DFT results

DFT-LDA run on tetragonal GaIn2Mg5 [I4/mcm, No. 140], (001) surface finished: work function = 3.90 eV
AMSET without the carriers' screening of phonons (r2SCAN's bands fitted to HSE06's, with spin-orbit coupling) run on InAsSe [Pnma] finished: peak power factor with electrons at 600 K by AMSET along the best axis = 26.6 μW/(cm K²), conductivity with 10¹⁹ electrons per cm³ at 600 K by AMSET = 179 S/cm, mobility with 10¹⁹ electrons per cm³ at 600 K by AMSET = 111 cm²/(V s)
r2SCAN+U run on monoclinic Ge3Ni2O8 [C2/m, No. 12] finished: largest atomic moment = 1.68 μB, magnetisation = 0.00 T, lead of parallel spins over the best other order = -2 meV per magnetic atom
r2SCAN meta-GGA run on Mn4Co4SbAs3 [P-43m] finished: magnetic moment = 1.00 μB/atom
r2SCAN, intrinsic part, bands filled at 300 K run on trigonal PoTeTi [P3m1, No. 156] finished: spin Hall conductivity in r2SCAN with the spin along its own flow = 91 ħ/e S/cm, spin Hall conductivity in r2SCAN = -77 ħ/e S/cm
HSE06 hybrid DFT run on monoclinic CuHfS3Tl [P21/m, No. 11] finished: calculated band gap = 1.57 eV
r2SCAN meta-GGA run on Mg2Ti3Rh2AuIn3 [I-4m2], (112) surface finished: surface energy = 1.32 J/m2
r2SCAN+rVV10 run on orthorhombic AuCdCs6 [Amm2, No. 38], (031) surface finished: surface energy = 0.12 J/m2
phonons alone in r2SCAN, at 300 K run on rhombohedral Ag9C3Ti4 [R-3m, No. 166] finished: mean free path of electrons at 300 K in r2SCAN = 19.3 nm
r2SCANh run on monoclinic Au3Ga4NaS8 [P2, No. 3] finished: calculated band gap with spin-orbit coupling = 2.45 eV, density = 5.32 g/cm³, energy above competing phases = 86 meV/atom
r2SCAN+rVV10 run on Ba6Zn2Ga [Fmmm], (010) surface finished: surface energy = 0.31 J/m2
r2SCAN meta-GGA run on tetragonal BaCd2Sb2 [I41/amd, No. 141] finished: magnetic moment = 0.00 μB/atom
r2SCAN+rVV10 run on orthorhombic ordered Hg0.5Zn0.5Te [Ibam, No. 72] finished: magnetic moment = 0.00 μB/atom
Boltzmann equation in the hybrid HSE06 run on zinc blende magnesium selenide [F-43m, No. 216], temperature: 300 finished: mean lattice thermal conductivity at 300 K by the Boltzmann equation in HSE06 = 25.59 W/(m K), lattice thermal conductivity in its worst direction at 300 K by the Boltzmann equation in HSE06 = 25.59 W/(m K), ratio of the best direction's lattice thermal conductivity to the worst's at 300 K by the Boltzmann equation in HSE06 = 1.00, mean width of the phonons, as a share of their frequency, at 300 K by the Boltzmann equation in HSE06 = 0.78 %, share of the lattice thermal conductivity that is tunnelling between modes at 300 K by the Boltzmann equation in HSE06 = 0.67 %
r2SCAN+rVV10 run on orthorhombic CsDy3Se5 [Pnma, No. 62], temperature: 300 finished: share of the heat-carrying phonons' scattering that is by four-phonon collisions at 300 K by the Boltzmann equation in r2SCAN = 12.0 %, free path beyond which half of the heat is carried at 300 K by the Boltzmann equation in r2SCAN = 14.6 nm
r2SCAN+rVV10 run on tetragonal As2Se3Zn6 [I-4m2, No. 119] finished: shear modulus = 32 GPa, Young's modulus = 84 GPa
r2SCAN meta-GGA run on tetragonal Bi2LiMgSn2Y2 [P-4m2, No. 115] finished: volume = 26.1 Å³/atom
r2SCAN, at 0 K, by one route run on LiNbO3-type zinc metatitanate [R3c, No. 161] finished: spontaneous polarisation = 95.8 μC/cm²
r2SCAN+rVV10 run on monoclinic As2PbTe4 [C2/c, No. 15], (22-1) surface finished: surface energy = 0.32 J/m2
r2SCAN+rVV10 run on orthorhombic CsI5Sn2 [Cmmm, No. 65] finished: formation energy = -0.82 eV/atom
HSE06 hybrid DFT run on rhombohedral InPSSi [R3m, No. 160] finished: least vertical distance from the electrons' band to the next, near its edge, in HSE06, up to 5 eV = 0.73 eV, limited density-of-states mass of the electrons in HSE06 = 1.26 mₑ
Boltzmann equation in r2SCAN+U, with V's mass set to 24.3 run on cubic Mg3O4V [Pm-3m, No. 221], temperature: 300, mass of: V, mass: 24.3 finished: mean width of the phonons, as a share of their frequency, at 300 K by the Boltzmann equation in r2SCAN+U, with one element's mass changed = 0.60 %, share of the lattice thermal conductivity that is tunnelling between modes at 300 K by the Boltzmann equation in r2SCAN+U, with one element's mass changed = 1.23 %, share of the heat-carrying phonons' scattering that is by four-phonon collisions at 300 K by the Boltzmann equation in r2SCAN+U, with one element's mass changed = 9.7 %, free path beyond which half of the heat is carried at 300 K by the Boltzmann equation in r2SCAN+U, with one element's mass changed = 76.1 nm
HSE06 hybrid DFT run on tetragonal CCd2N2S [P-4m2, No. 115] finished: formation energy = -0.16 eV/atom
r2SCAN+DMFT at 600 K with a fixed double counting, paramagnetic, with an assumed rate for phonons run on monoclinic AlCr2Ge3 [C2, No. 5], double counting: fixed, bands: r2scan, kelvin: 600 finished: resistivity at 600 K by DMFT = 290 μΩ cm